First-principles data

Within SevenNet-l3i5 (machine-learned potential), Al2SeSi (space group I-42d, no. 122) is found to have a bulk modulus B of 60 GPa. Within B3PW91, a Cr substitutional on vanadium (Cr_V) in As2Rb2V (space group Ibam, no. 72) (1 in 6) is found to have a computed largest energy gap near the Fermi level of 0.797 eV, a computed gap between the highest occupied and lowest unoccupied levels of 0.797 eV, a total spin moment ms of the cell of 7 μ_B and a maximum local spin moment of 3.055 μ_B. the Mo2PtTi3 (110) surface (space group P4/mmm, no. 123) (8.9 Å film) was studied in HISS, where its computed E_gap equals 0.00 eV. Within HSE12s, the Ba5P4 (001) surface (space group Cmce, no. 64) (8.3 Å film) is found to have a computed minimum direct energy gap of 1.321 eV. Within HSE06+D3, a two-dimensional crystal of S7SeSn3Zr (space group Pm, no. 6) (2 layers) is found to have an E_vac − E_VBM of 6.76 eV. Within DFT (PBEsol), the neutral Co vacancy (VCo) in CoIr (space group I4_1/amd, no. 141) (36-atom cell) (remark: doubtful) is found to have a total spin moment ms of the cell of 13.72 μ_B. Within DFT (PBEsol), a Sr substitutional on Ca (SrCa) (6-fold site) in Ca2LaO6Ru (space group Pc, no. 7) (1 in 8) (remark: not the ground state) is found to have an energy of substitution of 0.91 eV. Ag2Cl6InNa (space group R3, no. 146) was studied in TM, where its computed largest energy gap near the Fermi level equals 2.085 eV and its computed gap between the highest occupied and lowest unoccupied levels equals 2.085 eV. Within HSE06 hybrid DFT, BaBr3Rb (space group Pmmn, no. 59) is found to have a cell parameter a of 4.982 Å, a b lattice parameter of 7.956 Å and a unit cell dimension c of 10.42 Å. CdSe2Te2Zn3 (space group R3m, no. 160) was studied in r2SCAN+D4, where its electron effective mass m* equals 0.12 m_0. Within DFT (PBEsol), the Ir4RuY5 (110) surface (space group P4/mmm, no. 123) (4.8 Å film) is found to have a workfunction of 3.29 eV. Within PET-OMat-S+D3(BJ) (machine-learned potential), PS3Zn (space group P-1, no. 2) is found to have a mean atomic volume of 20.6 A^3/atom.